DFT results

Calculations on Ba2Au2SnAs (space group P-6m2) with r2SCAN meta-GGA yield a shortest Au–As distance of 2.69 angstrom, a shortest Au–Sn distance of 2.69 angstrom and a shortest Ba–Au distance of 3.50 angstrom.

Calculations on RbPbTiCl6 (space group P1) with r2SCAN+U+rVV10 yield a net magnetization of 0.049 T.

Calculations on Ta6NbAl (space group Cmmm) with r2SCAN meta-GGA yield a Drude plasma frequency of 3.80 eV, a √⟨v_F²⟩ of 3.08 ×10⁵ m/s, a resistivity–mean free path product (ρλ) of 11.9 ×10⁻¹⁶ Ω m², a minimum unscreened plasma frequency of 3.17 eV, a ħω_p (max) of 4.59 eV and a figure of merit ρλ along the optimal transport axis of 8.38 ×10⁻¹⁶ Ω m².

With r2SCAN meta-GGA, we obtain for BaAlOsO6 (space group P312) an effective mass of electrons in the (001) plane of 12 m₀ and an electron effective mass along the c axis of 7.1 m₀.

Calculations on C1 Fe3 Sc1 (space group Pm-3m, cubic) with r2SCAN meta-GGA yield a bulk elastic modulus of 110 GPa.

With r2SCAN meta-GGA, we obtain for TiRhAu (space group Imm2) a Drude plasma frequency of 3.69 eV, a √⟨v_F²⟩ of 4.24 ×10⁵ m/s, a resistivity–mean free path product (ρλ) of 16.7 ×10⁻¹⁶ Ω m², a minimum unscreened plasma frequency of 2.97 eV, a ħω_p (max) of 4.71 eV and a figure of merit ρλ along the optimal transport axis of 10.6 ×10⁻¹⁶ Ω m².

With r2SCAN meta-GGA, we obtain for Ga1 P1 Sc4 Se2 (space group P2/m, monoclinic) an imaginary dielectric function ε2 (interband only) at 0.5 eV of 31, an imaginary dielectric function ε2 (interband only) at 0.75 eV of 30, an imaginary dielectric function ε2 (interband only) at 1 eV of 20, an imaginary dielectric function ε2 (interband only) at 1.25 eV of 15, an imaginary dielectric function ε2 (interband only) at 1.5 eV of 13 and an imaginary dielectric function ε2 (interband only) at 2 eV of 11.

With HSE06 hybrid DFT, we obtain for Hf1 S2 Sn1 (space group R-3m, rhombohedral) a calculated band gap in the presence of spin-orbit coupling of 0.00 eV.

With r2SCAN meta-GGA, we obtain for As1 Dy1 O1 Ru1 (space group P4/nmm, tetragonal) a formation energy per atom of -2.09 eV/atom.

With r2SCAN+rVV10, we obtain for Br12 Cs1 I7 (space group P-1, triclinic) an avg. Bader vol. (Cs) of 41.2 Å^3, an avg. Bader vol. (I) of 39.2 Å^3 and an avg. Bader vol. (Br) of 38.0 Å^3.

Calculations on C₁₂H₂₂CdN₄O₁₄ (space group P-1, triclinic) with r2SCAN+rVV10 shifted to the HSE06 gap yield an E_onset (direct absorption, α = 1/μm) of 4.37 eV, a calculated absorption onset energy minus bandgap of 0.01 eV, an E_onset (direct absorption, α = 10/μm) of 4.42 eV, a direct optical absorption coefficient α at λ = 589 nm of 0.00 per μm and an ideal PCE at 0.5 μm absorber thickness (direct transitions only) of 0.0 %.

With r2SCAN meta-GGA, we obtain for Mg1 Ni1 Sc3 (space group P2₁/m, monoclinic) a shortest Sc–Ni distance of 2.49 angstrom and a shortest Sc–Mg distance of 3.09 angstrom.

With r2SCAN meta-GGA, we obtain for Co1 La6 Ru1 Sn2 (space group I4/mmm, tetragonal) a number of electrons in occupied 4d states per Ru atom of 7.3, a ruthenium 4d band centre (filled states only, Fermi level at zero) of -2.98 eV, a number of electrons in occupied 5s states per Sn atom of 1.5, a tin 5s band centre (filled states only, Fermi level at zero) of -6.80 eV, a number of electrons in occupied 5p states per Sn atom of 3.1 and a tin 5p band centre (filled states only, Fermi level at zero) of -1.49 eV.

With r2SCAN meta-GGA, we obtain for Al1 Cr1 Hf1 (space group Imma, orthorhombic) an average volume per atom of 17.0 Å³ per atom.

Calculations on Cd2 Mg1 O6 U1 (space group P2₁/c, monoclinic) with r2SCAN meta-GGA yield a U-site Vzz of 21.6 ×10²¹ V/m² and an EFG asymmetry (U) of 0.86.

Calculations on Ga2 La3 Rh4 (space group C2/m, monoclinic) with r2SCAN meta-GGA yield an avg. Bader vol. (La) of 22.2 Å^3, an avg. Bader vol. (Rh) of 22.2 Å^3 and an avg. Bader vol. (Ga) of 17.3 Å^3.

With r2SCAN+rVV10, we obtain for Cl6 Ge1 Mg1 Tl2 (space group R-3, rhombohedral) a Ge-site Vzz of 0.46 ×10²¹ V/m², an EFG asymmetry (Ge) of 0.00, an absolute value of eQV_zz/h at the germanium nucleus of 2.18 MHz, a highest nuclear quadrupole resonance frequency of germanium of 0.363 MHz, a Cl-site Vzz of 8.70 ×10²¹ V/m² and an EFG asymmetry (Cl) of 0.05.

With r2SCAN meta-GGA, we obtain for Y5In2Ge2 (space group Cmce) a worst-axis ρ0λ of 36.1 ×10⁻¹⁶ Ω m².

Calculations on Cs2Cu2P6O18·8H2O (space group P-1) with HSE06 hybrid DFT yield a calculated lowest direct bandgap of 4.61 eV.

With r2SCAN meta-GGA, we obtain for Ba1 Cu1 F7 Mg1 (space group P2₁/c, monoclinic) an avg. Bader vol. (Ba) of 23.1 Å^3, an avg. Bader vol. (Cu) of 7.0 Å^3, an avg. Bader vol. (Mg) of 4.5 Å^3 and an avg. Bader vol. (F) of 13.2 Å^3.

Calculations on Ni2 Se1 (space group Cmcm, orthorhombic) with HSE06 hybrid DFT yield a highest Ni on-site moment magnitude within atom-centered spheres of 1.06 μ_B.

With r2SCAN+SOC, we obtain for C₈H₈AgF₃N₄O₃S (space group P-1, triclinic) a spin splitting ΔEVB of 0.00 meV, a valence-band spin-splitting coefficient α of 0.00 eV Å, a conduction-band spin splitting of 0.00 meV and a spin-splitting coefficient αCB of 0.00 eV Å.

Calculations on Al8 Ir1 Zr2 (space group P4/mmm, tetragonal) with r2SCAN meta-GGA (remark: metallic, and in good metals electrons carry most of the heat) yield a K/G of 1.57, a longitudinal elastic wave velocity (vl) of 6.50 km/s, a transverse sound velocity of 3.82 km/s, a mean acoustic wave velocity of 4.23 km/s, a Debye temperature TD of 489 K and an amorphous limit of the lattice thermal conductivity of 1.2 W m⁻¹ K⁻¹.

Calculations on Mg2 O4 Sn1 (space group P4₁22, tetragonal) with r2SCAN meta-GGA yield a band gap pressure coefficient of 40.1 meV/GPa, a calculated band gap volume deformation potential of -5.90 eV, a calculated slope of the minimum direct gap vs. ln(V/V0) of -6.33 eV and a bulk modulus −V(∂P/∂V) of 147 GPa.